First-principles data

When RhNiAgAl$_3$ in #38 is calculated with MACE-MPA-0 (machine-learned potential), the polycrystalline shear modulus in the Voigt-Reuss-Hill approximation is 43.31 GPa, the Hill Young's modulus E$_H$ is 118.3 GPa, the Poisson's ratio (Voigt–Reuss–Hill average) is 0.366, the longitudinal wave velocity of the polycrystalline aggregate is 5.420 km/s, the transverse sound velocity v$_t$ of the polycrystalline aggregate is 2.493 km/s and the Debye temperature derived from elastic moduli is 347.7 K.
When Ba4Pd4Li3CuZn4 in R3m is calculated with AM05, the DOS within ~0.4 eV of E$_F$ is 0.529 states/eV per atom.
We ran r²SCAN on CaPd$_5$AlGa in #65 and found that its formation enthalpy is -0.75 eV/atom.
When ZrP2O6F2 in P-3m1 is calculated with DFT-LDA (remark: doubtful: it includes the strain energy of another functional's geometry), the formation enthalpy is -3.00 eV/atom.
We ran PET-OMat-S (machine-learned potential) on ZrCo$_2$SiGe in #107 and found that its formation enthalpy is -0.64 eV/atom.
When MgAg$_5$Al$_4$ in #123 (in the unit cell of MgPd$_5$Al$_4$) is calculated with r²SCAN-L, the DOS within ~0.2 eV of E$_F$ is 0.229 states/eV per atom.
We ran PET-OMat-S (machine-learned potential) on Hf3Sn in Pm-3n and found that its polycrystalline shear modulus in the Voigt-Reuss-Hill approximation is 33.04 GPa, its Hill Young's modulus E$_H$ is 89.71 GPa, its single-crystal elastic constant C11 is 176.7 GPa, its single-crystal elastic constant C12 is 69.31 GPa, its single-crystal elastic constant C44 is 23.61 GPa and its Poisson's ratio (Voigt–Reuss–Hill average) is 0.358.
When CoW in #221 is calculated with DFT-LDA (remark: not the ground state; doubtful), the formation enthalpy is 0.29 eV/atom.
We ran DFT-LDA on alpha-Na$_2$UO$_4$ (sheared by +3% between the [010] and [100] axes) (remark: doubtful) and found that its conduction-band effective mass is 8.04 m_e.
We ran GGA-PBEsol on La$_4$NiPdN$_4$ in #65 ((001) plane strained biaxially by +2.4%) and found that its atomic volume is 17.5 Å³/atom.
We ran GGA-PBEsol on GdC$_2$ in #12 and found that its ⟨d⟩ from the Gd site to its 9 NNs is 2.632 Å.
When Cd$_2$BO$_3$F in #167 is calculated with HSE, the calculated band gap is 3.76 eV.
When Yb4P2O in I4/mmm is calculated with GGA-PBEsol, the bulk elastic modulus is 77 GPa.
We ran r²SCAN on Na$_2$CdSiS$_4$ in #121 and found that its harmonic average of the effective mass of holes over crystal directions is 1.344 m_e, its polycrystalline shear modulus in the Voigt-Reuss-Hill approximation is 8.74 GPa, its Hill Young's modulus E$_H$ is 24.52 GPa, its single-crystal elastic constant C11 is 53.24 GPa and its single-crystal elastic constant C12 is 42.38 GPa.
When NaTi2O4 in Imm2 is calculated with SevenNet-l3i5 (machine-learned potential), the ΔE (vs. Pnma phase) is 61.92 meV atom⁻¹.
We ran rev-vdW-DF2 on GeAs2Te4 in R-3m (+1% biaxial strain in the (0001) plane) and found that its E(ε) − E(0) is 1.394 meV atom⁻¹ and its half-trace of the in-plane stress tensor (compression negative) is 0.800 GPa.